| Compound | Space group | System | Theory | Result |
|---|---|---|---|---|
| TaWNb2 | Fm-3m | on the lattice of TaWMo2 | DFT-PBEsol | mean distance to the nearest neighbour 2.742 Å; mean distance from the Nb site to its 8 nearest neighbours 2.742 Å |
| Sn$_{3}$Y | Pm$\bar{3}$m, no. 221 | lattice parameters set to YIn$_{3}$ values | DFT-PBEsol | mean distance to the nearest neighbour 3.228 Å; mean distance from the Sn site to its 12 nearest neighbours 3.228 Å |